DFT (LDA) run on SrS2 (C2/c), (010) surface, 11.2 Å film finished: CBM depth below vacuum = 3.22 eV
DFT-PBEsol run on RaBe2P2 (I4/mmm), (100) surface, 7.5 Å film finished: CBM depth below vacuum = 3.84 eV
DFT-r2SCAN run on Ga2AlAsTe3 (Cm), (010) surface, 10.2 Å film finished: CBM depth below vacuum = 4.14 eV
DFT-r2SCAN run on ScAg2InO4 (P-3m1), (10-10) surface, 11.2 Å film finished: CBM depth below vacuum = 4.42 eV
r2SCAN+D3(BJ)-ATM run on Sr2La2O5 (001) surface (No. 64), 13.6 Å slab finished: CBM depth below vacuum = 1.01 eV
EV93 run on Bi2Ge2O7 (110) surface (No. 12), 5.7 Å slab finished: CBM depth below vacuum = 2.98 eV
HSE03 run on InRhO3 (Pnma), (001) surface, 10.5 Å film finished: CBM depth below vacuum = 3.98 eV
DFT-PBEsol run on Rb2TeCl2Br4 (101) surface (No. 87), 12.2 Å slab finished: CBM depth below vacuum = 3.86 eV
HSE06+D3 run on As2S2Se (No. 14), sheet, 2 monolayers finished: CBM depth below vacuum = 3.60 eV
DFT-PBEsol run on Cs2SiH6 (Fm-3m), (110) surface, 11.8 Å film finished: CBM depth below vacuum = 2.05 eV
DFT-HSE06 run on LaGaSe2 (001) surface (No. 63), 8.4 Å slab finished: CBM depth below vacuum = 3.79 eV
r2SCAN+D3(BJ)-ATM run on LaAgOSe (101) surface (No. 129), 11.2 Å slab finished: CBM depth below vacuum = 1.63 eV
DFT-PBEsol run on Cd2ZnTe3 (010) surface (No. 9), 13.5 Å slab finished: CBM depth below vacuum = 3.90 eV
DFT-PBEsol run on Sr2Bi2O2Te3 (C2/m), (010) surface, 4.2 Å film finished: CBM depth below vacuum = 3.26 eV
r2SCAN+rVV10 run on CaPb2Br6, neutral Pb vacancy in a sheet, periodic cell with 27 atoms finished: CBM depth below vacuum = 6.46 eV
PBEsol+D3(BJ) run on Ga3NP2 (I-4m2), (100) surface, 3.6 Å film finished: CBM depth below vacuum = 4.02 eV